First-principles data

## Tl2MnSnTe4 (I-42m), (100) surface, 12.6 Å film
HISS results
remark: not the ground state
largest spin moment on one atom: 4.703 μB

## V₂NiO₆ (Amm2, No. 38)
r²SCAN results
largest spin moment on one atom: 1.642 μB

## VAg₂BaSe₄ (I222, No. 23)
HSE results
largest spin moment on one atom: 1.223 μB

## Hf3Cr2C2N3 (R3m)
HISS results
largest spin moment on one atom: 2.672 μB